Cd2 Cu1 Ga1 Se4 (space group I4̄, no. 82), lattice fixed to that of CuCd₂GaS₄ / HSE12s / calculated Eg (direct) 1.905 eV
Zn5S2SeTe2 (space group R3m), +1.5% uniaxial strain along [1-100], other dimensions held / HSE06 / calculated electronic band gap 1.23 eV
Ga2 In2 S1 Se3 (space group Pm, no. 6), (001)-plane biaxial strain: -3% / r2SCAN+D3(BJ) / lattice constant a 6.464 Å / lattice parameter b 3.704 Å / c-axis length 8.651 Å / ρ_calc 5.278 g/cm^3 / average nearest-neighbor distance ⟨dNN⟩ 2.430 Å / shortest S–neighbor distance in the first coordination shell 2.333 Å
Ag1 Ba1 Ge2 Si1 (space group I4mm, no. 107) / PBEsol / cell volume per atom 21.5 A^3/atom